{"formula": "LaFeHf2N4", "sg": "Cmcm", "xc": "r2SCAN", "electrons per atom (filled shells, Hf 5d)": 2.1, "band centre from the Fermi level (filled shells, Hf 5d) [eV]": -4.39, "electrons per atom (filled shells, N 2p)": 4.1, "band centre from the Fermi level (filled shells, N 2p) [eV]": -4.45}
{"formula": "Mg2ZrIn5", "sg": "I4/mmm", "xc": "r2SCAN", "electrons per atom (filled shells, Zr 4d)": 3.2, "band centre from the Fermi level (filled shells, Zr 4d) [eV]": -2.02, "electrons per atom (filled shells, In 5s)": 1.3, "band centre from the Fermi level (filled shells, In 5s) [eV]": -5.63, "electrons per atom (filled shells, In 5p)": 2.3, "band centre from the Fermi level (filled shells, In 5p) [eV]": -3.39}
{"formula": "Au2Sb3", "sg": "R-3m", "xc": "r2SCAN+rVV10", "electrons per atom (filled shells, Au 5d)": 9.6, "band centre from the Fermi level (filled shells, Au 5d) [eV]": -5.09, "electrons per atom (filled shells, Sb 5s)": 1.8, "band centre from the Fermi level (filled shells, Sb 5s) [eV]": -9.22, "electrons per atom (filled shells, Sb 5p)": 3.3, "band centre from the Fermi level (filled shells, Sb 5p) [eV]": -3.31}
{"formula": "Y2Ir4InSn3", "sg": "P-4m2", "xc": "r2SCAN", "electrons per atom (filled shells, In 5p)": 2.1, "band centre from the Fermi level (filled shells, In 5p) [eV]": -3.84, "electrons per atom (filled shells, Sn 5s)": 1.3, "band centre from the Fermi level (filled shells, Sn 5s) [eV]": -8.36, "electrons per atom (filled shells, Sn 5p)": 2.8, "band centre from the Fermi level (filled shells, Sn 5p) [eV]": -3.76}
{"formula": "Ti6InSn", "sg": "Amm2", "xc": "r2SCAN", "electrons per atom (filled shells, Ti 3d)": 2.9, "band centre from the Fermi level (filled shells, Ti 3d) [eV]": -1.19, "electrons per atom (filled shells, In 5s)": 1.2, "band centre from the Fermi level (filled shells, In 5s) [eV]": -6.26, "electrons per atom (filled shells, In 5p)": 2.8, "band centre from the Fermi level (filled shells, In 5p) [eV]": -2.36}
{"formula": "ScHfAs2", "sg": "R-3m", "xc": "r2SCAN", "electrons per atom (filled shells, Sc 3d)": 1.9, "band centre from the Fermi level (filled shells, Sc 3d) [eV]": -3.19, "electrons per atom (filled shells, Hf 5d)": 3.0, "electrons per atom (filled shells, As 4s)": 1.5, "band centre from the Fermi level (filled shells, As 4s) [eV]": -11.85, "electrons per atom (filled shells, As 4p)": 3.9}
{"formula": "C9H7I2Mo", "sg": "P-1", "xc": "r2SCAN+rVV10", "electrons per atom (filled shells, Mo 4d)": 5.1, "band centre from the valence band top (filled shells, Mo 4d) [eV]": -2.34, "electrons per atom (filled shells, C 2p)": 3.0, "electrons per atom (filled shells, H 1s)": 0.7, "band centre from the valence band top (filled shells, H 1s) [eV]": -7.25, "electrons per atom (filled shells, I 5p)": 5.2}
{"formula": "Ti4ZnSn", "sg": "Pmmn", "xc": "r2SCAN", "electrons per atom (filled shells, Sn 5p)": 3.3, "band centre from the Fermi level (filled shells, Sn 5p) [eV]": -3.19}
{"formula": "YSc3O", "sg": "P2_1/c", "xc": "r2SCAN", "electrons per atom (filled shells, Y 4d)": 2.3, "band centre from the Fermi level (filled shells, Y 4d) [eV]": -1.00, "electrons per atom (filled shells, Sc 3d)": 1.7, "band centre from the Fermi level (filled shells, Sc 3d) [eV]": -1.25, "electrons per atom (filled shells, O 2p)": 5.0, "band centre from the Fermi level (filled shells, O 2p) [eV]": -6.20}
{"formula": "YCo6Sn6", "sg": "P6/mmm", "xc": "r2SCAN", "electrons per atom (filled shells, Y 4d)": 2.5, "band centre from the Fermi level (filled shells, Y 4d) [eV]": -3.18, "electrons per atom (filled shells, Co 3d)": 7.9, "band centre from the Fermi level (filled shells, Co 3d) [eV]": -2.23, "electrons per atom (filled shells, Sn 5s)": 1.4, "band centre from the Fermi level (filled shells, Sn 5s) [eV]": -8.10}
{"formula": "Hf2NiSn", "sg": "P2_1/m", "xc": "r2SCAN", "electrons per atom (filled shells, Hf 5d)": 3.0, "band centre from the Fermi level (filled shells, Hf 5d) [eV]": -2.08, "electrons per atom (filled shells, Ni 3d)": 8.7, "band centre from the Fermi level (filled shells, Ni 3d) [eV]": -2.52, "electrons per atom (filled shells, Sn 5s)": 1.3, "band centre from the Fermi level (filled shells, Sn 5s) [eV]": -8.06}
{"formula": "ZrPt3Al2", "sg": "P63/mmc", "xc": "r2SCAN", "electrons per atom (filled shells, Zr 4d)": 2.9, "band centre from the Fermi level (filled shells, Zr 4d) [eV]": -3.12, "electrons per atom (filled shells, Pt 5d)": 9.0, "band centre from the Fermi level (filled shells, Pt 5d) [eV]": -4.39, "electrons per atom (filled shells, Al 3p)": 2.3, "band centre from the Fermi level (filled shells, Al 3p) [eV]": -4.48}
{"formula": "MgNiIn4", "sg": "Cmcm", "xc": "r2SCAN", "electrons per atom (filled shells, Ni 3d)": 9.0, "band centre from the Fermi level (filled shells, Ni 3d) [eV]": -1.82, "electrons per atom (filled shells, In 5s)": 1.2, "band centre from the Fermi level (filled shells, In 5s) [eV]": -5.67, "electrons per atom (filled shells, In 5p)": 2.2, "band centre from the Fermi level (filled shells, In 5p) [eV]": -3.52}
{"formula": "Ag2CuP2O7", "sg": "C2/c", "xc": "r2SCAN+U", "electrons per atom (filled shells, Ag 4d)": 9.9, "band centre from the valence band top (filled shells, Ag 4d) [eV]": -1.57, "electrons per atom (filled shells, Cu 3d)": 9.2, "band centre from the valence band top (filled shells, Cu 3d) [eV]": -4.20, "electrons per atom (filled shells, P 3p)": 1.1, "band centre from the valence band top (filled shells, P 3p) [eV]": -6.47}
{"formula": "LaCoIr2Ga4", "sg": "R-3m", "xc": "r2SCAN", "electrons per atom (filled shells, La 5d)": 2.1, "band centre from the Fermi level (filled shells, La 5d) [eV]": -2.11, "electrons per atom (filled shells, La 4f)": 0.1, "band centre from the Fermi level (filled shells, La 4f) [eV]": -1.56, "electrons per atom (filled shells, Co 3d)": 7.9, "band centre from the Fermi level (filled shells, Co 3d) [eV]": -1.86}
{"formula": "C12H4Br4O2", "sg": "P2_1/c", "xc": "r2SCAN+rVV10", "electrons per atom (filled shells, Br 4p)": 5.0, "band centre from the valence band top (filled shells, Br 4p) [eV]": -2.36}
{"formula": "BaPd4As2", "sg": "Cmmm", "xc": "r2SCAN", "electrons per atom (filled shells, Ba 5p)": 6.0, "band centre from the Fermi level (filled shells, Ba 5p) [eV]": -13.58, "electrons per atom (filled shells, Pd 4d)": 9.3, "band centre from the Fermi level (filled shells, Pd 4d) [eV]": -2.84, "electrons per atom (filled shells, As 4s)": 1.7, "band centre from the Fermi level (filled shells, As 4s) [eV]": -11.45}
{"formula": "RbLiTeO4", "sg": "I-4", "xc": "r2SCAN", "electrons per atom (filled shells, Rb 4p)": 6.0, "band centre from the valence band top (filled shells, Rb 4p) [eV]": -7.70, "electrons per atom (filled shells, Te 5s)": 0.6, "band centre from the valence band top (filled shells, Te 5s) [eV]": -7.53, "electrons per atom (filled shells, Te 5p)": 1.4, "band centre from the valence band top (filled shells, Te 5p) [eV]": -3.53}
{"formula": "BaVN3", "sg": "Cmcm", "xc": "r2SCAN", "electrons per atom (filled shells, Ba 5p)": 5.9, "band centre from the Fermi level (filled shells, Ba 5p) [eV]": -13.53, "electrons per atom (filled shells, V 3d)": 3.4, "band centre from the Fermi level (filled shells, V 3d) [eV]": -3.87, "electrons per atom (filled shells, N 2p)": 3.9, "band centre from the Fermi level (filled shells, N 2p) [eV]": -4.71}
{"formula": "Bi2NiRuO6", "sg": "P2_1/c", "xc": "r2SCAN+U", "electrons per atom (filled shells, Ru 4d)": 6.0, "band centre from the valence band top (filled shells, Ru 4d) [eV]": -3.38, "electrons per atom (filled shells, O 2p)": 5.0, "band centre from the valence band top (filled shells, O 2p) [eV]": -4.00}
{"formula": "YScCu2Si2", "sg": "P-3m1", "xc": "r2SCAN", "electrons per atom (filled shells, Si 3p)": 3.5, "band centre from the Fermi level (filled shells, Si 3p) [eV]": -2.92}
{"formula": "Sc6Os7Al16", "sg": "Fm-3m", "xc": "r2SCAN", "electrons per atom (filled shells, Sc 3d)": 1.9, "band centre from the Fermi level (filled shells, Sc 3d) [eV]": -1.85, "electrons per atom (filled shells, Os 5d)": 7.4, "band centre from the Fermi level (filled shells, Os 5d) [eV]": -2.51, "electrons per atom (filled shells, Al 3p)": 2.2, "band centre from the Fermi level (filled shells, Al 3p) [eV]": -3.64}
{"formula": "Rb3K3Te4S2", "sg": "P-62m", "xc": "r2SCAN+rVV10", "electrons per atom (filled shells, Rb 4p)": 6.0, "band centre from the valence band top (filled shells, Rb 4p) [eV]": -10.95, "electrons per atom (filled shells, K 3p)": 6.0, "band centre from the valence band top (filled shells, K 3p) [eV]": -14.22, "electrons per atom (filled shells, Te 5s)": 1.8, "band centre from the valence band top (filled shells, Te 5s) [eV]": -10.22}
{"formula": "ErZnTl", "sg": "P63/mmc", "xc": "r2SCAN", "electrons per atom (filled shells, Er 5d)": 2.3, "band centre from the Fermi level (filled shells, Er 5d) [eV]": -2.24, "electrons per atom (filled shells, Zn 3d)": 9.9, "band centre from the Fermi level (filled shells, Zn 3d) [eV]": -7.59, "electrons per atom (filled shells, Tl 6s)": 1.4, "band centre from the Fermi level (filled shells, Tl 6s) [eV]": -7.45}
{"formula": "BaY2ZnS5", "sg": "I4/mcm", "xc": "r2SCAN", "electrons per atom (filled shells, Ba 5p)": 6.0, "band centre from the valence band top (filled shells, Ba 5p) [eV]": -12.49, "electrons per atom (filled shells, Y 4d)": 1.8, "electrons per atom (filled shells, Zn 3d)": 10, "band centre from the valence band top (filled shells, Zn 3d) [eV]": -6.87, "electrons per atom (filled shells, S 3p)": 5.0}
{"formula": "La2RuRhP2O2", "sg": "P-4m2", "xc": "r2SCAN", "electrons per atom (filled shells, La 5d)": 1.4, "band centre from the Fermi level (filled shells, La 5d) [eV]": -4.45, "electrons per atom (filled shells, La 4f)": 0.2, "band centre from the Fermi level (filled shells, La 4f) [eV]": -3.60, "electrons per atom (filled shells, Ru 4d)": 7.4, "band centre from the Fermi level (filled shells, Ru 4d) [eV]": -3.30}
{"formula": "Ba3Ag3Ga8", "sg": "Immm", "xc": "r2SCAN", "electrons per atom (filled shells, Ga 4p)": 2.4, "band centre from the Fermi level (filled shells, Ga 4p) [eV]": -2.63}
{"formula": "La3Au3Al", "sg": "C2/m", "xc": "r2SCAN", "electrons per atom (filled shells, Al 3p)": 2.3, "band centre from the Fermi level (filled shells, Al 3p) [eV]": -2.60}
{"formula": "V2FeNi9", "sg": "P4/mmm", "xc": "r2SCAN", "electrons per atom (filled shells, V 3d)": 3.9, "band centre from the Fermi level (filled shells, V 3d) [eV]": -2.90, "electrons per atom (filled shells, Fe 3d)": 6.5, "band centre from the Fermi level (filled shells, Fe 3d) [eV]": -4.04, "electrons per atom (filled shells, Ni 3d)": 8.8, "band centre from the Fermi level (filled shells, Ni 3d) [eV]": -2.51}
{"formula": "ScTiRuIr", "sg": "F-43m", "xc": "r2SCAN", "electrons per atom (filled shells, Sc 3d)": 1.9, "band centre from the Fermi level (filled shells, Sc 3d) [eV]": -3.12, "electrons per atom (filled shells, Ti 3d)": 2.7, "band centre from the Fermi level (filled shells, Ti 3d) [eV]": -2.88, "electrons per atom (filled shells, Ru 4d)": 7.5, "band centre from the Fermi level (filled shells, Ru 4d) [eV]": -2.80}
{"formula": "MgIn4SnSe8", "sg": "R3m", "xc": "r2SCAN+rVV10", "electrons per atom (filled shells, Se 4p)": 4.6, "band centre from the Fermi level (filled shells, Se 4p) [eV]": -3.47}
{"formula": "Sc6Ga2Al", "sg": "Immm", "xc": "r2SCAN", "electrons per atom (filled shells, Al 3p)": 2.8, "band centre from the Fermi level (filled shells, Al 3p) [eV]": -1.89}